DFT results

[optB88-vdW] HfZrSn2S8 in C2/m, monoclinic, neutral zirconium antisite on the tin site, 24-atom supercell, referenced to the pure elements: energy of formation = -4.10 eV
[MACE-MPA-0 (machine-learned potential)] HfPtNiZn in F-43m, cubic, neutral platinum vacancy, 32-atom supercell, referenced to the pure elements: energy of formation = 2.06 eV